DFT results

Compound & Space group & System & Method & Remark & WF [eV] \\
\hline
La$_{5}$P$_{4}$As & - & film, in (001) orientation,, around 11 Å thick, {110} surface in the parent cubic setting & vdW-DF3-opt2 & - & 3.6 \\
BaPt$_{2}$GeBi(100) & P2$_{1}$/m & film thickness 4.8 Å & r²SCAN & - & 3.0 \\
GeSeTe & C2/m & 2D sheet, number of layers: 1 & r²SCAN+D3(BJ) & doubtful & 4.8 \\
Nb-Mo compound NbMo$_{8}$ & I4/mmm & (110) slab, film thickness 20.0 Å & r²SCAN+D3(BJ) & - & 4.6 \\
YSc4Ir5 & P4/mmm & (110) surface, 9.1 Å film & HSE & - & 4.1 \\
IrCs$_{2}$Cl$_{4}$Br$_{2}$(100) & I4/mmm & film thickness 14.8 Å & LDA & - & 6.2 \\
Pt5Cu & Cmmm & (010) surface, 11.6 Å film & r²SCAN & - & 5.7 \\
manganese cobalt germanide (Mn$_{2}$Co$_{3}$Ge) & P$\bar{3}$m1 & (10$\bar{1}$0) slab, film thickness 6.9 Å & r²SCAN & - & 4.4 \\
TiWNi2Si2 & P21/m & (010) surface, 7.2 Å film & LDA & - & 4.9 \\
magnesium tin selenide (Mg$_{3}$SnSe$_{4}$) & I$\bar{4}$2m & (100) slab, film thickness 9.2 Å & r²SCAN & - & 5.5 \\
PdZn3 & I4/mmm & (100) surface, 7.4 Å film & GGA-PBEsol & - & 4.5 \\
Hf-Zr-Zn compound HfZr$_{2}$Zn$_{3}$ & P4/mmm & (110) slab, film thickness 9.3 Å & HSE & - & 4.2 \\
Sr-Ru-Ir-Ga compound SrRuIrGa$_{2}$ & I$\bar{4}$m2 & (100) slab, film thickness 12.7 Å & r²SCAN+SOC & - & 3.9 \\
Ni-Cu-Al compound NiCu$_{4}$Al$_{2}$ & Cm & (010) slab, film thickness 7.1 Å & r²SCAN & - & 4.6 \\
Sc-Zr-Au compound ScZr$_{2}$Au$_{6}$ & C2/m & (010) slab, film thickness 7.7 Å & HSE & - & 4.5 \\
zirconium germanide (ZrGe$_{3}$) & Cmcm & (001) slab, film thickness 7.6 Å & HSE & - & 4.3 \\
scandium iridium silicide (Sc$_{4}$Ir$_{2}$Si) & - & film, in (0001) orientation,, about 15 Å thick, orientation given in the ordered crystal's axes, with hafnium in place of the outermost scandium & HSE & - & 2.8 \\
Cr-Rh-Pt compound Cr$_{2}$Rh$_{3}$Pt$_{4}$ & C2/m & (001) slab, film thickness 22.9 Å & GGA-PBEsol & not the ground state & 4.8 \\
Y-Sc-Ir-Ni compound YScIrNi & F$\bar{4}$3m & (110) slab, film thickness 11.6 Å & r²SCAN & - & 3.5 \\
Zr-Pd-Au compound Zr$_{4}$PdAu & P4/mmm & (110) slab, film thickness 9.3 Å & HSE & - & 3.6 \\
Sc4Au3In & R-3m & (11-20) surface, 7.2 Å film & r²SCAN+SOC & - & 3.8 \\
PtCu8 & I4/mmm & (001) surface, 3.6 Å film & GGA-PBEsol & - & 4.9 \\
Ru2IrSi3 & P4/mmm & (110) surface, 4.2 Å film & TM & - & 5.0 \\
Nb$_{2}$TiCN$_{2}$(110) & I4/mmm & film thickness 4.3 Å & GGA-PBEsol & doubtful & 3.2 \\
aluminum selenide (Al$_{5}$Se$_{8}$) & F$\bar{4}$3m & (001) slab, film thickness 10.4 Å & LDA & - & 5.7 \\
Zr4Co & Ibam & (110) surface, 10.9 Å film & HSE12s & - & 3.1 \\
Sr-Ag-Zn compound Sr$_{5}$AgZn$_{4}$ & P4/mmm & (101) slab, film thickness 3.7 Å & GGA-PBEsol & - & 3.0 \\
gold germanide (Au$_{12}$Ge) & Im$\bar{3}$ & (001) slab, film thickness 7.7 Å & r²SCAN & - & 5.0 \\
Fe-Co-Ni compound FeCo$_{8}$Ni$_{3}$ & P$\bar{3}$1m & (10$\bar{1}$0) slab, film thickness 7.4 Å & optB88-vdW & - & 4.1 \\
V-Mo compound V$_{2}$Mo$_{5}$ & C2/m & (001) slab, film thickness 13.6 Å & HISS & - & 3.7 \\
lanthanum iridium germanide (LaIr$_{4}$Ge$_{6}$) & I$\bar{4}$2m & (001) slab, film thickness 13.4 Å & optB88-vdW & - & 4.8 \\
Y4ZnAl3 & P4/mmm & (110) surface, 7.5 Å film & HSE & - & 3.7 \\